First-principles data

Ba3O2Br (11-1) surface (P21/m, #11) | r2SCAN | specific surface energy: 0.27 J/m²
Pd5GeSb (113) surface (P4/mmm, #123) | r2SCAN | specific surface energy: 1.27 J/m²
B20 MnSi (P213), (100) surface | r2SCAN | specific surface energy: 1.86 J/m²
Ag2ZnSnS4 (103) surface (I-42m, #121) | r2SCAN | specific surface energy: 0.48 J/m²